Computed values

[r²SCAN] KBiSSe [R3m], neutral antisite selenium on the sulfur sublattice, 28-atom cell, from the pure elements: E_form = 0.08 eV
[r²SCAN] SrAg2InGa [Imm2], neutral antisite silver on the indium sublattice, 25-atom cell, from the pure elements: E_form = 0.67 eV
[vdW-DF2] V2CuAl [P4/mmm], neutral antisite aluminum on the copper sublattice, 32-atom cell, from the pure elements (remark: doubtful: it includes the strain energy of another functional's geometry): E_form = -0.40 eV
[HSE] Mg2Y3Ag [P4/mmm], neutral antisite magnesium on the yttrium sublattice (14-fold site), 24-atom cell, from the pure elements (remark: doubtful: it includes the strain energy of another functional's geometry): E_form = 0.32 eV
[r²SCAN] Ti5Ta3C4 [Cm], neutral carbon vacancy (next to 1 Ta and 5 Ti), 24-atom cell, from the pure elements: E_form = 2.98 eV
[GAM] Ni3InSnSe2 [R-3m], neutral Sn-on-In antisite, 28-atom cell, from the pure elements: E_form = 0.09 eV
[r²SCAN] Rb4AuBr3 [Cmmm], neutral rubidium vacancy (next to 1 Au and 5 Br), 32-atom cell, from the pure elements: E_form = 4.52 eV
[r²SCAN] MgZnO2 [Pmc2_1], neutral oxygen vacancy (site 1 of 2), 32-atom cell, from the pure elements: E_form = 5.23 eV
[GGA-PBEsol] Mg2CdTeO6 [R3], neutral Mg vacancy (site 2 of 2), 40-atom cell, from the pure elements: E_form = 8.83 eV
[GGA-PBEsol] NbRhCo4 [F-43m], neutral antisite rhodium on the niobium sublattice, 24-atom cell, from the pure elements: E_form = 1.66 eV
[GGA-PBEsol] Hf2TiGeO8 [P2/m], neutral antisite titanium on the hafnium sublattice, 24-atom cell, from the pure elements: E_form = 1.09 eV
[SevenNet-l3i5 (machine-learned potential)] Au14AgAl [P4/mmm], neutral antisite aluminum on the gold sublattice (site 3 of 5), 32-atom cell, from the pure elements: E_form = -0.91 eV